Within DFT (LDA), Pb1 S1 Se1 Zn1 (No. 156) (+3% axial strain in the [0001] direction) is found to have a minimum optical phonon frequency ω$_{min}$ at the Γ point (imaginary modes negative) of 13.26 cm-1. Within PET-OMat-S (machine-learned potential), HfSiN2 (P4/mmm) is found to have a minimum optical phonon frequency ω$_{min}$ at the Γ point (imaginary modes negative) of -392.1 cm-1. Within DFT-PBE, Cd1 Mg2 O4 Zn1 (No. 123) is found to have a minimum optical phonon frequency ω$_{min}$ at the Γ point (imaginary modes negative) of 111.5 cm-1. TaVW2 (P2/m) was studied in PET-OMat-S (machine-learned potential), where its minimum optical phonon frequency ω$_{min}$ at the Γ point (imaginary modes negative) equals 128.2 cm-1. Within PET-OMat-S (machine-learned potential), C2 Fe3 Ge1 (No. 194) is found to have a minimum optical phonon frequency ω$_{min}$ at the Γ point (imaginary modes negative) of 21.68 cm-1. Ge2 Mo1 Ni1 Pd2 (No. 115) was studied in MACE-MPA-0 (machine-learned potential), where its minimum optical phonon frequency ω$_{min}$ at the Γ point (imaginary modes negative) equals 60.45 cm-1. argutite (GeO$_{2}$) was studied in DFT (LDA), where its minimum optical phonon frequency ω$_{min}$ at the Γ point (imaginary modes negative) equals 104.3 cm-1. As2 Ca1 Mg2 (No. 164) ((0001) plane strained biaxially by -0.8%) was studied in DFT-PBEsol, where its minimum optical phonon frequency ω$_{min}$ at the Γ point (imaginary modes negative) equals 112.0 cm-1 and its one-third of the trace of the high-frequency dielectric tensor equals 9.118. As1 Ba1 In1 (No. 194) was studied in PET-OMAD-S (machine-learned potential), where its minimum optical phonon frequency ω$_{min}$ at the Γ point (imaginary modes negative) equals -52.58 cm-1. Within DFT-PBE, MgZnO2 (P-4m2) is found to have a minimum optical phonon frequency ω$_{min}$ at the Γ point (imaginary modes negative) of 180.5 cm-1. Within DFT (LDA), 2H-InAs ((11-20) plane strained biaxially by -1.2%) is found to have a minimum optical phonon frequency ω$_{min}$ at the Γ point (imaginary modes negative) of 34.61 cm-1. Within PET-OMAD-S (machine-learned potential), O10 Ta3 V1 (No. 38) is found to have a minimum optical phonon frequency ω$_{min}$ at the Γ point (imaginary modes negative) of -105.0 cm-1.